Calculated properties

ThOSe (P4/nmm, no. 129), substitutional niobium on the thorium site by r2SCAN with HSE06 band edges => transition level ε(+/0) measured from the VBM 0.50 eV, transition level ε(0/−) measured down from the CBM 0.28 eV
Ag3SbS4 (Pmn21, no. 31) by GW (G0W0@r2SCAN) => computed band gap 1.33 eV